DFT results

Task: estimate the r²SCAN+rVV10 result for HfO2 in space group Pca2₁ (No. 29) ((001)-oriented film under +1% epitaxial (biaxial) strain, coherent switching in which polar and spacer layers interchange) (remark: not checked against measurements).
Answer: spontaneous polarisation along c, taken as half the switched charge 50.5 μC/cm2

Q: What does r²SCAN+rVV10 give for wurtzite ZnO with Mg on 33.3% of the cation sites (stress-free, one quasi-random Zn32Mg16O48 cell, uniform polarization reversal through the layered hexagonal structure)?
A: The spontaneous polarisation along c, taken as half the switched charge is 82.5 μC/cm2, the average displacement of the anions with respect to the cations is 1.206 Å and the effective charge per anion over the polarization reversal path is -2.00 e.

Q: What does LDA give for wurtzite-type AlN containing O at 12.5% of anion sites and charge-balancing cation vacancies at 4.17% of cation sites (no applied stress, Al46N42O6 supercell, polarization reversed uniformly by way of the layered hexagonal phase)?
A: The spontaneous polarisation along c, taken as half the switched charge is 127.7 μC/cm2.

Q: What does LDA give for yttrium-doped wurtzite Al0.67Sc0.33N (8.33% of cation sites) (ε = +1% (biaxial), (0001) film, Al28Sc16Y4N48 SQS supercell, collective wurtzite-to-wurtzite inversion via the layered-hexagonal geometry)?
A: The spontaneous polarisation along c, taken as half the switched charge is 89.9 μC/cm2.

Q: What does LDA give for scandium-doped wurtzite GaN (25% of cation sites) (ε = +3% (biaxial), (0001) film, Ga36Sc12N48 SQS supercell, collective wurtzite-to-wurtzite inversion via the layered-hexagonal geometry)?
A: The spontaneous polarisation along c, taken as half the switched charge is 108.0 μC/cm2.

Q: What does GGA-PBEsol give for wurtzite GaN with Zn on 8.33% of the cation sites and O on 8.33% of the anion sites (stress-free, one quasi-random Ga44Zn4N44O4 cell, uniform polarization reversal through the layered hexagonal structure)?
A: The spontaneous polarisation along c, taken as half the switched charge is 129.4 μC/cm2.

Q: What does LDA give for wurtzite AlN with Gd on 8.33% of the cation sites ((0001) film at -3% biaxial strain, one quasi-random Al44Gd4N48 cell, uniform polarization reversal through the layered hexagonal structure)?
A: The spontaneous polarisation along c, taken as half the switched charge is 144.2 μC/cm2.

Q: What does r²SCAN give for wurtzite AlN with Zn on 2.08% of the cation sites and O on 2.08% of the anion sites (stress-free, one quasi-random Al47ZnN47O cell, uniform polarization reversal through the layered hexagonal structure)?
A: The spontaneous polarisation along c, taken as half the switched charge is 133.8 μC/cm2.

Task: estimate the LDA result for wurtzite AlN with Sc on 50% of the cation sites, with the dopants filling adjacent basal planes in turn (stress-free, Al24Sc24N48 cell, uniform polarization reversal through the layered hexagonal structure).
Answer: spontaneous polarisation along c, taken as half the switched charge 111.5 μC/cm2

Task: estimate the LDA result for wurtzite Al0.75Sc0.25N with Ga on 8.33% of the cation sites ((0001) film at +3% biaxial strain, one quasi-random Al32Sc12Ga4N48 cell, uniform polarization reversal through the layered hexagonal structure).
Answer: spontaneous polarisation along c, taken as half the switched charge 96.1 μC/cm2

Task: estimate the r²SCAN result for magnesium-doped wurtzite ZnO (75% of cation sites) (zero external stress, single Mg36Zn12O48 SQS cell, concerted ferroelectric switching via layered hexagonal geometry).
Answer: spontaneous polarisation along c, taken as half the switched charge 77.3 μC/cm2

Task: estimate the r²SCAN+rVV10 result for polar o-HfO2 with 12.5% of the cations replaced by Y and 3.12% of the O sites left vacant as compensation (no applied stress, one quasirandom Hf28Y4O62 supercell, single-domain homogeneous reversal by way of the T phase (P4_2/nmc)).
Answer: spontaneous polarisation along c, taken as half the switched charge 37.4 μC/cm2, average displacement of the anions with respect to the cations 0.410 Å and effective charge per anion over the polarization reversal path -1.99 e